DFT results

When Si5Ge3Sn2 (No. 160) is calculated with PET-OMat-S (machine-learned potential), the formation energy is 0.12 eV/atom.

We ran DFT (PBEsol) on TiMoGe2Si2 (No. 5) and found that its formation energy is -0.45 eV/atom.

When Hf2Ti2CN3 (R3m) is calculated with PET-OMat-S (machine-learned potential), the formation energy is -1.58 eV/atom.

We ran DFT (r2SCAN) on GaAlSb2 (No. 160) (remark: doubtful: it includes the strain energy of another functional's geometry) and found that its formation energy is -0.24 eV/atom.

We ran PET-MAD-S 1.6 (machine-learned potential) on HfTiGe2 (No. 38) and found that its formation energy is -0.45 eV/atom.

We ran MACE-MPA-0 (machine-learned potential) on Rb3KHg2O4 (No. 38) and found that its formation energy is -1.15 eV/atom.

We ran SCAN on LiY3S3TeSe (P-6) and found that its formation energy is -1.65 eV/atom.

We ran MACE-MPA-0 (machine-learned potential) on LiNaAg2O2 (No. 15) and found that its formation energy is -0.92 eV/atom.

When Si3Ge3N8 (No. 166) is calculated with PET-OMAD-S (machine-learned potential), the formation energy is -0.69 eV/atom.

When a free-standing 2D crystal of In2GaAlSe6 (No. 8) (1 layer) is calculated with PBE+D3(BJ), the formation energy is -0.48 eV/atom.

We ran PBE+D3(BJ) on a free-standing 2D crystal of In2SeS (No. 164) (1 layer) and found that its formation energy is -0.46 eV/atom.

When ScLuO3 (C2/m) is calculated with DFT (PBE), the formation energy is -3.51 eV/atom.

When K2Li2HfTiN4 (I-42m) is calculated with PET-OMat-S (machine-learned potential), the formation energy is -0.92 eV/atom.

We ran DFT (LDA) on HfZrSe4 (No. 12) (remark: doubtful: it includes the strain energy of another functional's geometry) and found that its formation energy is -1.33 eV/atom.

We ran DFT (PBE) on NbRuO4 (No. 14) and found that its formation energy is -1.73 eV/atom.

We ran PET-OMAD-S (machine-learned potential) on Cs4TlIn3I8 (P-3m1) and found that its formation energy is -1.08 eV/atom.

When InWO3 (Pm-3m) is calculated with DFT (r2SCAN), the formation energy is -1.67 eV/atom.

We ran PET-MAD-S 1.6 (machine-learned potential) on Ca3LaSn2 (No. 164) and found that its formation energy is -0.72 eV/atom.

Experimentally, CoTiO3 (R-3) has a formation enthalpy of -1207 kJ/mol (298 K). We ran DFT (PBEsol) on CoTiO3 (R-3) and found that its formation energy is -2.14 eV/atom.

We ran PBE+D3(BJ) on P2Se3 (diphosphorus triselenide) (No. 12) and found that its formation energy is -0.01 eV/atom.

We ran PBE+D3 on a free-standing 2D crystal of CuInP2Se6 (CIPSe) (No. 163) (1 layer) (remark: doubtful: it includes the strain energy of another functional's geometry) and found that its formation energy is -0.15 eV/atom.

We ran PBEsol+D3 on MgZnO2 (R-3m) (remark: doubtful: it includes the strain energy of another functional's geometry) and found that its formation energy is -2.23 eV/atom.

Experimentally, TiSi (Pnma) has a formation enthalpy of -39.2 kcal/mol (298 K). When FeB-type titanium monosilicide (No. 62) is calculated with DFT (PBE), the formation energy is -0.77 eV/atom.

We ran DFT (LDA) on PtPd3Ge2Si2 (Pm) and found that its formation energy is -0.58 eV/atom.

When Ba3SiO5 (tribarium silicate) (No. 140) is calculated with MACE-MPA-0+D3(BJ) (machine-learned potential), the formation energy is -3.11 eV/atom.

When PbSiGe6 (No. 38) is calculated with DFT (LDA), the formation energy is 0.14 eV/atom.

We ran PET-MAD-S 1.6 (machine-learned potential) on a sheet of alpha-AgF2 (Pbca) (1 layer) (remark: doubtful: it includes the strain energy of another functional's geometry) and found that its formation energy is -1.19 eV/atom.

Experimentally, ZrN (Fm-3m) has a formation enthalpy of -87 kcal/mol (298 K). When rock-salt zirconium nitride is calculated with r2SCAN+rVV10 (remark: doubtful: it includes the strain energy of another functional's geometry), the formation energy is -2.07 eV/atom.

We ran r2SCAN+rVV10 on Ti2S3Te (No. 156) (remark: doubtful: it includes the strain energy of another functional's geometry) and found that its formation energy is -1.22 eV/atom.

Experiment gives AuIn (phase not stated) a formation enthalpy of -10.8 kcal/mol (298.15 K). When AuIn (No. 6) is calculated with DFT (r2SCAN), the formation energy is -0.18 eV/atom.

When Fe3NiSi2 (No. 38) is calculated with PET-OMat-S (machine-learned potential), the formation energy is -0.28 eV/atom.

When TiC2O6 (No. 21) is calculated with DFT (PBEsol), the formation energy is -1.62 eV/atom.